Simulation summary

rev-vdW-DF2 gives a neutral missing gold atom in rhombohedral Mg$_{4}$Pt$_{2}$PdAu (R-3m) (32-atom host supercell, chemical potentials taken from the elemental phases) (remark: doubtful: it includes the strain energy of another functional's geometry) an energy of formation of 0.83 eV.

GGA-PBEsol predicts that a neutral missing cobalt atom in cubic MgZrCo$_{4}$ (F-43m) (24-atom host supercell, chemical potentials taken from the elemental phases) has an energy of formation of 1.88 eV.

GGA-PBEsol predicts that a neutral missing silicon atom (next to 3 C and 1 Ge) in trigonal Ge$_{5}$Si$_{5}$C$_{2}$ (P3m1) (36-atom host supercell, chemical potentials taken from the elemental phases) (remark: doubtful) has an energy of formation of 0.60 eV.

r2SCAN meta-GGA predicts that a neutral missing tellurium atom (site 2 of 8) in trigonal W$_{2}$TiMoTe$_{8}$ (P3m1) (36-atom host supercell, chemical potentials taken from the elemental phases) (remark: doubtful: it includes the strain energy of another functional's geometry) has an energy of formation of 2.20 eV.